| Crystal | Symmetry | System | Theory | Remark | Formation energy [eV] |
|---|---|---|---|---|---|
| CaPt$_{5}$Sb | P$\bar{1}$ | V$_{Pt}^{0}$ (12-fold site), 42-atom cell, from the pure elements | HSE | doubtful: it includes the strain energy of another functional's geometry | 0.3 |
| Sr$_{2}$Pt$_{3}$AgAl$_{4}$ | P$\bar{4}$m2 | V$_{Al}^{0}$ (site 2 of 3), 30-atom cell, from the pure elements | HSE | doubtful: it includes the strain energy of another functional's geometry | 2.1 |
| Hf2ZrPd4Si4 | C2/m | neutral Si interstitial, 33-atom cell, from the pure elements | GGA-PBEsol | - | 3.0 |
| CdSnS$_{2}$ | P4/mmm | S$_{Sn}^{0}$, 32-atom cell, from the pure elements | r²SCAN | doubtful: it includes the strain energy of another functional's geometry | 2.1 |
| YPtZnAl$_{2}$ | I4mm | H$_{i}^{0}$, 25-atom cell, from the pure elements | r²SCAN | - | 0.3 |
| Ga$_{4}$P$_{3}$As | Cc | O$_{i}^{0}$, 32-atom cell, from the pure elements | GGA-PBEsol | - | -1.4 |
| Mg$_{14}$NbCu | P$\bar{6}$m2 | V$_{Mg}^{0}$ (next to 10 Mg and 2 Nb), 48-atom cell, from the pure elements | rev-vdW-DF2 | doubtful: it includes the strain energy of another functional's geometry | 1.4 |
| Sr$_{3}$Si$_{5}$ | P31m | He$_{i}^{0}$, 24-atom cell, from the pure elements | GGA-PBEsol | - | 0.4 |
| Rb2AgCoCl6 | Fm-3m | neutral Ag vacancy, 40-atom cell, from the pure elements | GGA-PBEsol | doubtful | 0.5 |
| Lu$_{2}$Te$_{3}$ | R$\bar{3}$ | V$_{Te}^{0}$, 30-atom cell, Te-rich | GGA-PBEsol | - | 3.8 |
| HfSnPt2S8 | P1 | neutral Cu interstitial, 24-atom cell, from the pure elements | r2SCAN+D3(BJ) | - | 0.4 |
| CoPt6Sn | P4/mmm | neutral Co-on-Sn antisite, 32-atom cell, from the pure elements | MACE-MPA-0 (machine-learned potential) | - | 1.3 |
| AlB2PAs2 | Imm2 | neutral B-on-As antisite, 30-atom cell, from the pure elements | WC | doubtful: it includes the strain energy of another functional's geometry | 2.5 |
| ZrCo$_{3}$Si$_{2}$ | C2/m | V$_{Si}^{0}$ (7-fold site), 36-atom cell, from the pure elements | r²SCAN | doubtful: the cells may be in different spin or electronic states, so their differences needn't come from the stated change | 3.0 |
| TaMo$_{4}$S$_{10}$ | Cm | V$_{S}^{0}$ (site 6 of 10), 30-atom cell, from the pure elements | r2SCAN+D3(BJ) | - | 3.3 |
| GaAlSe$_{3}$ | - | Al$_{Ga}^{0}$ in a sheet, 60-atom cell, from the pure elements | HSE | doubtful: it includes the strain energy of another functional's geometry | -0.7 |
| Mg2Hf2Zr | I4/mmm | neutral Zr vacancy, 25-atom cell, from the pure elements | r2SCAN+SOC | doubtful: it includes the strain energy of another functional's geometry | 3.1 |
| La$_{2}$Pd$_{2}$Cu | Immm | V$_{La}^{0}$, 40-atom cell, from the pure elements | r2SCAN+SOC | doubtful: it includes the strain energy of another functional's geometry | 1.7 |
| Mg2LaSi2 | I4/mmm | neutral Mg vacancy, 25-atom cell, from the pure elements | mBEEF | doubtful: it includes the strain energy of another functional's geometry | 1.5 |
| Sc$_{2}$ZrZn | P4/mmm | Zr$_{Zn}^{0}$, 32-atom cell, from the pure elements | DFT-LDA | doubtful: it includes the strain energy of another functional's geometry | 1.9 |
| Rh$_{2}$CuGe | Fm$\bar{3}$m | N$_{i}^{0}$, 32-atom cell, from the pure elements | TPSS | doubtful: it includes the strain energy of another functional's geometry | 3.5 |
| CaMn$_{6}$As$_{4}$ | P$\bar{6}$m2 | V$_{Mn}^{0}$ (11-fold site), 33-atom cell, from the pure elements | BEEF-vdW | not the ground state; doubtful: it includes the strain energy of another functional's geometry | 1.0 |
| Ti3Ta2Al2C3 | R3m | neutral C vacancy (site 3 of 3), 40-atom cell, from the pure elements | r2SCAN+SOC | doubtful: it includes the strain energy of another functional's geometry | 3.5 |
| Ba$_{2}$Au$_{3}$Zn$_{4}$Al | P$\bar{4}$m2 | V$_{Al}^{0}$, 40-atom cell, from the pure elements | optB88-vdW | doubtful: it includes the strain energy of another functional's geometry | 0.8 |